Simulation summary

At the HSE06 on r2SCAN geometries level, Mg_Si substitutional defect at a 30° Shockley partial with C core in silicon carbide (F-43m) (Burgers vector 1/6⟨112⟩, line along ⟨110⟩, glide plane (111), core structure: glide set, with its core atoms paired along the line, one defect per 12.3 Å of line) (remark: the same calculation in r2SCAN missed its lab check in Si) shows a binding energy to the dislocation (positive if they attract, charge -1) of 1.47 eV, a binding energy to the dislocation (positive if they attract, charge 0) of 1.63 eV and a binding energy to the dislocation (positive if they attract, charge -2) of 0.92 eV.
According to r2SCAN, Cu_Ga at the Ga core of the 30° Shockley partial dislocation in gallium antimonide (F-43m) (Burgers vector 1/6⟨112⟩, line along ⟨110⟩, glide plane (111), core structure: glide set, with its core atoms paired along the line, one defect per 17.3 Å of line) (remark: this method missed its lab check in Si) has a binding energy to the dislocation (positive if they attract, Fermi level 0.09 eV above the valence band) of 0.26 eV and a binding energy to the dislocation (positive if they attract, Fermi level 0.36 eV above the valence band) of -0.06 eV.
At the r2SCAN level, substitutional Sn on the Ga site at the Ga core of the undissociated 60° dislocation in gallium arsenide (F-43m) (Burgers vector 1/2⟨110⟩, line along ⟨110⟩, glide plane (111), core structure: glide set, with a 5/7 ring and a single period, one defect per 16.0 Å of line) (remark: this method missed its lab check in Si; includes the potential of a charged line, which depends on the cell) shows a binding energy to the dislocation (positive if they attract, Fermi level 0.16 eV above the valence band) of 0.11 eV and a binding energy to the dislocation (positive if they attract, Fermi level 0.72 eV above the valence band) of 0.88 eV.
At the HSE06 on r2SCAN geometries level, interstitial gold atom at a 90° Shockley partial dislocation in silicon (Fd-3m) (Burgers vector 1/6⟨112⟩, line along ⟨110⟩, glide plane (111), core structure: glide set, with the single-period reconstruction, one defect per 15.4 Å of line) (remark: the same calculation in r2SCAN missed its lab check; the clean core has a lower form, which was corrected for) shows a binding energy to the dislocation (positive if they attract, Fermi level 0.1 eV above the valence band) of 1.50 eV and a binding energy to the dislocation (positive if they attract, Fermi level 0.98 eV above the valence band) of 2.10 eV.
According to r2SCAN, O_Sb at the Sb core of the 90° Shockley partial dislocation in aluminum antimonide (F-43m) (Burgers vector 1/6⟨112⟩, line along ⟨110⟩, glide plane (111), core structure: glide set, with the double-period reconstruction, one defect per 17.5 Å of line) (remark: this method missed its lab check in Si; includes the potential of a charged line, which depends on the cell) has a binding energy to the dislocation (positive if they attract, charge -1) of 2.40 eV.
According to r2SCAN, C_P substitutional defect at a 90° Shockley partial with In core in indium phosphide (F-43m) (Burgers vector 1/6⟨112⟩, line along ⟨110⟩, glide plane (111), core structure: glide set, with the double-period reconstruction, one defect per 16.7 Å of line) (remark: this method missed its lab check in Si; includes the potential of a charged line, which depends on the cell) has a binding energy to the dislocation (positive if they attract, Fermi level 64% of the way up the gap, charge +1 at the core and -1 in the bulk) of 0.39 eV and a binding energy to the dislocation (positive if they attract, charge -1) of -0.14 eV.
At the r2SCAN on PBEsol geometries level, substitutional Ru (Pt site) at the 1/2⟨110⟩ dislocation of 60° character in platinum (Fm-3m) (Burgers vector 1/2⟨110⟩, line along ⟨110⟩, glide plane (111), one defect per 8.3 Å of line) (remark: this method missed its lab check in other metals; relaxed with another moment than this method's; only the best place tried, as it's hardly bound or is repelled) shows a binding energy to the dislocation (positive if they attract) of -0.01 eV.
At the dielectric-dependent r2SCAN hybrid on r2SCAN geometries level, interstitial boron atom at a 90° Shockley partial dislocation in germanium (Fd-3m) (Burgers vector 1/6⟨112⟩, line along ⟨110⟩, glide plane (111), core structure: glide set, with the double-period reconstruction, one defect per 16.1 Å of line) (remark: the same calculation in r2SCAN missed its lab check in Si; the core shifts or is rebuilt, so it depends on the defects' spacing; an electronic state is unsure) shows a binding energy to the dislocation (positive if they attract, Fermi level at mid-gap, charge -1 at the core and +1 in the bulk) of 2.48 eV.